Simulation summary

[LDA] InGa7P2As6 in P1: calculated occupied-unoccupied gap = 0.159 eV
[TM] In7P2As4Sb in Cm: calculated occupied-unoccupied gap = 0.000 eV
[r2SCAN] Ta3Nb4N7 in P3m1, substitutional Bi impurity at the Nb site (BiNb) (site 2 of 4), dopant: Bi, 6.25%: calculated occupied-unoccupied gap = 0.000 eV
[RS-DDH] SrAgTeF in P4/nmm, substitutional P impurity at the Te site (PTe), 1 out of 8: calculated occupied-unoccupied gap = 0.000 eV, maximum site-projected spin moment = 0.295 Bohr magnetons
[DD-r2SCANH] MoOCl4 in I4, substitutional N impurity at the O site (NO), 1 out of 4 (remark: doubtful: the cell's symmetry or starting geometry may have kept it from a lower structure): calculated occupied-unoccupied gap = 0.000 eV
[HSE06+D3(BJ)] WMo4S8Se2 in Cm, Sc substituting for Mo (site 3 of 4), 1 in 12 (remark: doubtful: the moment doesn't fit the electron count, so bands are partly filled on this k-mesh): calculated occupied-unoccupied gap = 0.000 eV, net spin magnetic moment per cell = 0.778 Bohr magnetons, maximum site-projected spin moment = 0.233 Bohr magnetons
[DD-r2SCANH] wolframite-type InVO4 in P2/c, Te substituting for In, 1 in 4: calculated occupied-unoccupied gap = 2.253 eV, net spin magnetic moment per cell = 1 Bohr magnetons, maximum site-projected spin moment = 0.815 Bohr magnetons
[r2SCAN+rVV10] MoVTe4 in P-3m1, substitutional Sb impurity at the vanadium site (Sb_V), 1 out of 6 (remark: doubtful: the moment doesn't fit the electron count, so bands are partly filled on this k-mesh): calculated occupied-unoccupied gap = 0.000 eV
[LDA] AgIn3P2Te2 in P-4m2: calculated occupied-unoccupied gap = 0.000 eV
[MN12-SX] HgZnSeTe in P3m1, neutral Te interstitial, 32-atom cell: calculated occupied-unoccupied gap = 0.098 eV
[HSE06] chalcopyrite ZnSnAs2, substitutional Ge impurity at the Zn site (GeZn), 1 out of 8: calculated occupied-unoccupied gap = 0.000 eV
[LDA] Zn2In2S5 in R3m: calculated occupied-unoccupied gap = 0.025 eV
[r2SCAN+SOC] In5Al3Sb8 in Pm, neutral Sb vacancy (site 5 of 8), 32-atom cell: calculated occupied-unoccupied gap = 0.000 eV
[PBEsol] GeSi2C3 in Cm, neutral Ge on the C site (GeC) (site 1 of 3), cell size N_atoms = 54: calculated occupied-unoccupied gap = 0.164 eV
[LDA] Mo2Se3Te in P3m1, neutral vacant Se site (VSe) (site 1 of 3), cell size N_atoms = 24: calculated occupied-unoccupied gap = 0.000 eV
[GW (G₀W₀@r2SCAN)] CuCrO2 in C2/m, neutral H interstitial (H_i), cell size N_atoms = 32: calculated occupied-unoccupied gap = 0.962 eV